First-principles data

Q: What does Boltzmann equation in r2SCAN give for ordered Mg0.25Hg0.25Zn0.5S (No. 121)?
A: The r2SCAN BTE coherent share of κ_lat at room temperature is 3.00 %, the κ_L,max/κ_L,min (r2SCAN, 300 K) is 1.24, the minimum over directions of the r2SCAN lattice thermal conductivity (LTC) at room temperature is 3.16 W/m-K, the mean relative phonon linewidth at room temperature (r2SCAN) is 1.8 % and the average κ_L at room temperature (BTE, r2SCAN) is 3.67 W/m-K.